Relaxed structures from a DFT study of interstitial O near the interface of SiO2 on the polar faces of Al0.25Ga0.75N

They can include metastable forms and reference structures, such as a clean host or a free molecule. Learned potentials proposed many of the starting structures, and made any amorphous part.

A periodic cell (Al40Ga118H12N150O147Si66), relaxed in HSE06:
533
Lattice="11.0371 11.4701 0 -11.9201 11.4701 0 0.8757 -0.6175 24.9292" pbc="T T T"
N -2.98 7.177 0.495
N -9.169 8.839 0.455
N 2.289 8.803 0.514
N -3.403 18.627 0.509
N 5.445 7.985 0.598
N -6.847 11.066 0.597
N -2.072 4.152 0.687
N 3.309 5.733 0.722
N 0.158 6.437 0.713
N -6.049 7.933 0.696
N -2.5 15.616 0.697
N 5.805 16.354 0.748
N 2.863 17.189 0.73
N -0.266 17.913 0.72
N 7.795 10.334 0.842
N 4.559 11.028 0.845
N 6.78 13.365 0.847
N -5.665 16.367 0.751
N -1.158 21.032 0.85
N -1.099 1.134 0.93
N 1.046 3.396 0.855
N -0.716 9.561 0.861
N -3.686 10.323 0.859
N -10.031 11.885 0.875
N 1.463 11.887 0.882
N -1.532 12.595 0.941
N -4.686 13.376 0.877
N 0.603 14.86 0.862
N -7.776 14.167 0.955
N 3.686 14.158 0.96
Ga -1.18 7.71 1.242
Ga -7.376 9.302 1.222
Ga -1.613 19.177 1.244
Ga -0.323 4.692 1.342
Ga -3.446 5.404 1.251
Al 5.044 6.199 1.342
Ga 1.907 7.018 1.293
Ga -4.252 8.513 1.312
Ga 7.226 8.513 1.287
Ga 4.065 9.203 1.285
Al -10.418 10.065 1.284
Al 1.063 10.06 1.292
Ga 6.371 11.551 1.336
Ga -8.167 12.321 1.318
Ga -0.754 16.165 1.349
Ga -3.874 16.864 1.264
Ga 1.491 18.505 1.276
Ga -2.468 2.389 1.398
Ga 2.803 3.982 1.421
Al -1.982 10.851 1.447
Al 9.498 10.857 1.438
Ga -5.119 11.557 1.358
Ga 3.257 12.351 1.422
Ga -2.894 13.854 1.411
Ga 2.353 15.45 1.433
Al 4.588 17.641 1.379
Al 0.601 1.658 1.46
Al 0.163 13.119 1.463
Ga -6.002 14.645 1.502
Ga 5.465 14.632 1.497
N -3.44 5.448 3.241
N -1.201 7.718 3.22
N 7.161 8.482 3.244
N -7.367 9.229 3.223
N 1.108 9.983 3.218
N -3.875 16.917 3.248
N -1.638 19.191 3.219
N 0.666 21.454 3.202
N 0.63 1.645 3.322
N -0.309 4.686 3.288
N 5.018 6.227 3.257
N 1.967 7.003 3.274
N -4.314 8.484 3.26
N 4.106 9.189 3.284
N -2.029 10.793 3.319
N 9.446 10.794 3.309
N -5.141 11.56 3.307
N 6.326 11.555 3.292
N -8.188 12.327 3.289
N 0.192 13.112 3.329
N 8.528 13.871 3.342
N -0.743 16.161 3.294
N 4.571 17.689 3.28
N 1.537 18.486 3.262
N 2.815 4.001 3.357
N 3.28 12.332 3.356
N -2.939 13.874 3.355
N -6.004 14.677 3.413
N 5.468 14.673 3.41
N 2.373 15.47 3.368
Ga 1.037 3.439 3.942
Ga -2.087 4.205 3.921
Al 3.272 5.752 3.904
Ga 0.162 6.474 3.883
Ga -2.963 7.22 3.895
Al -6.05 7.989 3.865
Al 5.436 7.977 3.887
Al 2.377 8.746 3.909
Ga -0.693 9.497 3.868
Ga -3.815 10.274 3.917
Ga 7.659 10.272 3.908
Ga -6.9 11.022 3.918
Ga 4.576 11.002 3.931
Ga -9.965 11.8 3.874
Ga 1.498 11.792 3.908
Ga -1.59 12.593 3.932
Ga 9.884 12.595 3.924
Ga -7.792 14.128 3.943
Ga -2.521 15.678 3.929
Al -5.595 16.449 3.913
Al 5.883 16.444 3.918
Al 2.826 17.223 3.912
Ga -0.27 17.952 3.879
Ga -3.402 18.694 3.889
Al 1.948 20.231 3.884
Ga -1.133 20.972 3.862
Ga -4.704 13.345 3.968
Ga 6.766 13.337 3.966
Ga 3.686 14.137 3.973
Ga 0.595 14.906 3.951
N 3.241 5.756 5.81
N -2.954 7.245 5.848
N -6.06 8.026 5.777
N 5.426 8.019 5.792
N 2.4 8.734 5.831
N -0.703 9.51 5.816
N -9.979 11.811 5.819
N 1.494 11.807 5.845
N -5.592 16.444 5.811
N 5.887 16.442 5.814
N 2.795 17.228 5.814
N -3.393 18.718 5.844
N 1.966 20.211 5.81
N -1.142 20.984 5.809
N 0.999 3.444 5.873
N -2.037 4.211 5.868
N 0.186 6.448 5.856
N -3.853 10.309 5.874
N 7.625 10.308 5.867
N -6.877 11.009 5.883
N 4.602 11.003 5.894
N -1.597 12.582 5.867
N 9.879 12.583 5.858
N -4.725 13.31 5.903
N 6.75 13.306 5.901
N -7.803 14.12 5.883
N 3.676 14.124 5.905
N 0.558 14.914 5.881
N -2.475 15.685 5.874
N -0.251 17.923 5.852
Ga 2.784 3.959 6.45
Al 1.929 6.976 6.425
Al -7.332 9.255 6.446
Ga -2.045 10.78 6.447
Ga 9.432 10.781 6.441
Al 1.49 18.454 6.42
Ga 0.617 21.504 6.449
Ga 0.619 1.623 6.464
Al -0.295 4.693 6.45
Ga -3.396 5.463 6.513
Ga 5.017 6.243 6.505
Ga -1.175 7.742 6.46
Ga -4.301 8.507 6.494
Ga 7.182 8.507 6.499
Al 4.146 9.248 6.453
Ga 1.053 10.027 6.466
Al -5.152 11.557 6.48
Al 6.326 11.554 6.484
Ga -8.218 12.312 6.473
Ga 3.26 12.309 6.482
Ga 0.175 13.094 6.479
Ga -2.935 13.867 6.455
Ga 8.541 13.865 6.452
Ga -6.02 14.659 6.482
Ga 5.461 14.658 6.492
Ga 2.34 15.433 6.461
Al -0.733 16.167 6.452
Ga -3.838 16.935 6.511
Ga 4.574 17.718 6.498
Ga -1.613 19.214 6.455
N -0.295 4.663 8.334
N 1.932 6.956 8.328
N -0.735 16.137 8.336
N 1.491 18.433 8.324
N 0.65 1.577 8.408
N 2.811 3.918 8.385
N -1.201 7.769 8.406
N -7.297 9.231 8.36
N 4.181 9.228 8.366
N -10.411 10.094 8.415
N 1.066 10.091 8.427
N -2.038 10.766 8.384
N 9.439 10.766 8.378
N -5.158 11.577 8.376
N 6.321 11.576 8.379
N -8.247 12.354 8.428
N 3.233 12.353 8.437
N 0.209 13.048 8.419
N -2.941 13.855 8.373
N 8.536 13.853 8.37
N -6.053 14.699 8.437
N 5.427 14.698 8.443
N 2.369 15.391 8.393
N -1.642 19.241 8.402
N -3.442 5.443 8.465
N 5.063 6.244 8.496
N -4.343 8.481 8.458
N 7.138 8.482 8.462
N -3.883 16.915 8.465
N 4.623 17.716 8.492
Ga 0.117 6.459 8.934
Ga 2.384 8.758 8.911
Al -7.801 14.146 8.932
Al 3.677 14.146 8.935
Ga -0.322 17.933 8.932
Ga 1.943 20.233 8.908
Ga 1.033 3.388 9.029
Ga -2.063 4.163 9.012
Ga 3.28 5.68 9.027
Ga -3.819 10.282 8.996
Ga 7.66 10.282 9
Ga -6.915 11.041 9.016
Ga 4.564 11.038 9.022
Al -9.964 11.839 9.036
Al 1.514 11.837 9.044
Ga -1.61 12.571 8.969
Ga 9.869 12.571 8.963
Ga -4.711 13.38 9.016
Ga 6.768 13.378 9.02
Ga 0.592 14.861 9.035
Ga -2.503 15.636 9.012
Ga 2.839 17.155 9.026
Ga -2.964 7.238 9.101
Al -6.053 8.008 9.145
Al 5.426 8.006 9.149
Ga -0.701 9.535 9.076
Al -5.597 16.42 9.133
Al 5.881 16.422 9.133
Ga -3.404 18.71 9.102
Ga -1.142 21.007 9.067
N 2.36 8.684 10.845
N -7.833 14.194 10.769
N 3.645 14.194 10.772
N 1.919 20.16 10.845
N -2.046 4.103 10.923
N 0.155 6.484 10.857
N -3.784 10.291 10.913
N 7.694 10.291 10.917
N -1.621 12.585 10.871
N 9.857 12.585 10.866
N -2.487 15.575 10.922
N -0.285 17.958 10.856
N 0.991 3.305 10.975
N 3.204 5.72 11.01
N -2.945 7.241 11.041
N -6.947 11.022 11.005
N 4.531 11.02 11.013
N -9.931 11.856 10.987
N 1.548 11.854 10.994
N -4.666 13.384 10.964
N 6.813 13.383 10.967
N 0.55 14.779 10.978
N 2.763 17.194 11.008
N -3.386 18.713 11.042
N -6.135 8.079 11.136
N 5.344 8.077 11.139
N -0.651 9.577 11.074
N -5.606 16.4 11.094
N 5.873 16.402 11.094
N -1.093 21.049 11.067
Al 1.876 6.95 11.16
Al 1.435 18.424 11.162
Al 0.545 1.536 11.546
Ga -0.282 4.67 11.516
Ga -2.045 10.831 11.535
Ga 9.433 10.831 11.532
Ga -5.126 11.583 11.51
Ga 6.352 11.582 11.518
Ga -8.122 12.466 11.475
Ga 3.356 12.466 11.479
Al 0.106 13.008 11.548
Al -2.898 13.838 11.541
Al 8.581 13.837 11.543
Ga -0.723 16.142 11.515
Ga 2.747 3.888 11.641
Al -7.536 9.334 11.649
Al 3.94 9.33 11.649
Ga -10.304 10.049 11.554
Ga 1.177 10.045 11.565
Ga -6.1 14.55 11.571
Ga 5.379 14.551 11.571
Ga 2.307 15.362 11.641
Ga -3.318 5.405 11.658
Ga -1.147 7.735 11.732
Ga -4.26 8.542 11.677
Ga 7.218 8.542 11.683
Ga -3.759 16.876 11.657
Ga -1.587 19.207 11.73
Ga 4.972 6.215 11.795
Ga 4.531 17.688 11.792
O -6.843 13.472 13.029
O 4.636 13.474 13.029
O -8.783 9.727 13.104
O 2.669 9.717 13.103
O 0.227 0.931 13.157
H 2.799 3.778 13.165
O -0.209 12.416 13.162
O -2.605 13.605 13.232
O 8.877 13.601 13.232
H 2.361 15.256 13.164
O -0.543 16.617 13.25
H -1.379 19.323 13.249
O -0.101 5.144 13.251
H -0.939 7.846 13.251
O -4.985 11.403 13.28
O 6.493 11.407 13.287
O -2.786 5.253 13.373
O -3.955 8.923 13.444
O -3.229 16.726 13.372
O 7.514 8.924 13.451
O 4.97 6.06 13.623
O 4.533 17.533 13.62
O -2.399 11.044 13.715
O 9.072 11.04 13.732
Si 9.853 12.546 13.943
Si -1.623 12.553 13.94
Si -3.982 10.415 14.027
Si 7.486 10.414 14.04
Si -1.399 5.236 14.184
Si -1.842 16.706 14.182
Si -6.717 13.749 14.64
Si 4.761 13.755 14.638
O 3.275 7.702 14.663
Si -8.467 9.28 14.684
Si 2.994 9.28 14.685
O 2.829 19.17 14.653
O -5.544 14.89 14.783
O 5.931 14.899 14.778
O -7.084 10.049 14.923
O 4.369 10.071 14.904
Si 4.137 6.358 14.968
Si 3.695 17.828 14.962
O -8.19 14.185 15.145
O 3.286 14.187 15.143
O -1.315 4.001 15.217
O 2.996 5.226 15.233
O -1.392 6.546 15.173
O -1.76 15.469 15.213
O 2.553 16.697 15.222
O -1.832 18.015 15.171
O -0.843 1.458 15.473
O -1.29 12.927 15.473
O -4.554 10.486 15.55
O 6.897 10.477 15.559
O -6.31 12.491 15.552
O 5.172 12.501 15.553
O 1.156 3.232 15.684
O 0.712 14.702 15.673
Si 2.688 3.748 15.818
O -9.587 9.561 15.817
O 1.873 9.551 15.819
Si 2.242 15.222 15.81
O -3.732 5.587 15.896
Si -6.099 10.925 15.854
Si 5.353 10.931 15.851
O -4.169 17.051 15.898
Si -0.409 2.948 16.001
Si -0.851 14.418 15.997
Si -4.799 15.538 16.075
Si 6.676 15.546 16.072
O -6.436 6.565 16.331
O 5.045 6.561 16.336
Si -2.535 6.661 16.289
Si -2.975 18.128 16.288
O -2.841 8.257 16.527
O 8.64 8.255 16.522
O -0.992 21.105 16.636
O -0.562 9.647 16.659
O -3.78 14.473 16.736
O 7.695 14.482 16.732
Si 0.967 9.399 17.171
O -5.987 15.73 17.163
O 5.488 15.734 17.16
Si 0.533 20.865 17.159
Si 9.484 9.38 17.342
O 4.839 10.595 17.338
O 2.971 3.793 17.386
Si -2.01 9.384 17.358
O -6.574 10.583 17.352
O 2.52 15.276 17.377
O -0.858 3.044 17.566
O -2.875 10.731 17.636
O 8.64 10.741 17.609
O -1.294 14.518 17.563
Si 5.588 5.755 17.67
O -2.02 6.17 17.744
Si 5.142 17.23 17.667
O -2.458 17.64 17.743
O 1.09 7.95 17.934
O 0.648 19.412 17.913
Si -2.412 2.96 18.067
Si -2.846 14.427 18.069
O -10.061 10.543 18.234
O 1.427 10.551 18.234
O -4.566 6.272 18.496
O 6.918 6.27 18.496
Si 3.124 4.609 18.747
O 4.385 5.63 18.73
Si 2.675 16.086 18.741
O 3.936 17.108 18.724
O -2.038 20.378 18.844
Si -3.056 5.77 18.923
O -1.607 8.907 18.855
Si -6.544 11.021 18.906
Si 4.917 11.015 18.899
Si 8.033 11.497 18.927
O -3.033 13.051 18.868
O 8.425 13.05 18.859
Si -3.492 17.236 18.922
O 1.823 5.542 18.974
Si -3.448 11.505 18.962
O 1.373 17.016 18.975
O -2.898 4.157 19.061
O 6.464 11.355 19.107
O -7.435 12.364 19.114
O 4.058 12.371 19.142
O -3.336 15.625 19.059
O -5.02 11.409 19.18
Si 1.381 7.063 19.288
Si 0.942 18.543 19.276
O 3.377 3.426 19.805
O -7.03 9.739 19.793
O 4.43 9.714 19.764
Si -10.244 11.09 19.762
Si 1.24 11.1 19.762
O 2.929 14.904 19.794
O 2.098 1.165 19.972
O 1.666 12.641 19.98
O 2.177 19.276 20.014
O 2.603 7.787 20.055
Si -8.342 13.321 20.077
Si 3.143 13.336 20.094
Si -1.527 9.84 20.186
Si 9.945 9.834 20.179
O 8.646 10.776 20.248
O -0.292 10.869 20.18
O 11.183 10.858 20.191
O -2.577 6.486 20.285
O 0.09 6.886 20.271
O -2.821 10.783 20.27
O -3.008 17.946 20.284
O -0.343 18.388 20.272
Si -8.207 9.104 20.715
Si 3.262 9.102 20.717
O -9.343 10.249 20.802
O 2.131 10.249 20.803
Si -1.3 7.124 21.053
Si -1.739 18.593 21.054
O -1.441 8.715 21.322
O -1.916 20.183 21.322
O -7.585 13.363 21.499
O 3.883 13.422 21.521
O 5.407 11.341 21.797
O -6.104 11.243 22.105
O -7.833 8.664 22.239
O 3.687 8.724 22.247
Si 4.84 12.64 22.547
O -1.38 6.469 22.564
O 6.363 8.38 22.623
Si -6.671 12.649 22.599
O -1.807 17.925 22.56
Ga 6.157 10.137 22.861
O 5.394 4.292 23.215
O -5.329 8.645 23.179
O 4.932 15.671 23.244
O 0.014 4.295 23.297
O 1.653 7.304 23.255
O 6.03 13.406 23.34
O -0.418 15.755 23.305
O 1.134 18.783 23.261
O -1.255 1.925 23.383
O -2.684 4.107 23.391
O 2.784 4.707 23.355
O -4.071 6.264 23.405
O -1.657 13.378 23.393
O -5.506 13.463 23.378
O -3.104 15.551 23.393
O 2.336 16.175 23.355
O -4.485 17.651 23.44
O 1.559 0.87 23.512
Ga -5.443 10.384 23.535
O 7.72 10.79 23.515
O 1.165 12.32 23.53
O 4.663 6.686 23.561
O -2.742 8.336 23.585
O 8.753 8.286 23.631
Si 2.786 8.377 23.591
O -1.124 10.342 23.642
O 10.33 10.353 23.625
O -3.699 10.913 23.593
O 4.248 18.087 23.554
Si 2.277 19.85 23.559
Ga 1.222 5.58 23.687
Si -2.517 6.751 23.685
Si 6.196 7.248 23.71
O 2.042 9.836 23.731
O -9.452 9.863 23.687
O -7.783 12.129 23.739
O 3.754 12.085 23.681
Ga -4.882 15.232 23.724
Ga 6.593 15.176 23.721
Ga 0.777 17.042 23.694
Si -2.937 18.166 23.697
Si -1.253 3.469 23.799
Si -5.318 7.241 23.85
Si -1.677 14.918 23.81
Ga -0.186 0.591 23.881
Si 4.222 5.126 23.851
Ga -0.585 12.046 23.888
Si 3.783 16.551 23.857
Si 8.875 9.826 24.007
Si -2.597 9.86 24.02
Si -9.188 11.414 24.047
Si 2.352 11.392 24.044
O 5.131 9.933 24.444
H 1.948 2.76 24.761
H 0.114 9.045 24.771
H -3.844 12.728 24.783
H 7.596 12.729 24.753
H 1.508 14.221 24.768
H -0.333 20.506 24.76
H 4.634 13.526 24.874
H -6.795 13.584 24.873
